First-principles data

We ran r2SCAN+rVV10 on the reaction O-ZnCl* + Sb(SiMe3)3 → O-Zn(Sb(SiMe3)2)* + SiMe3Cl (ligand swap with a co-reactant; following O-H* + ZnCl2 → O-ZnCl* + HCl; the grafted Zn is bonded to one O and one OH of the surface) on α-cristobalite SiO2(101) with 4.9 Q3 silanols (single Si-OH) per nm² (surface supercell of 1.63 nm²) (remark: not checked against measurements; a lower path may exist) and found that its activation barrier (from the adsorbed state) is 1.47 eV, its transition-state energy (relative to the separated reactants) is -0.06 eV and its reverse barrier (from the adsorbed products) is 1.13 eV.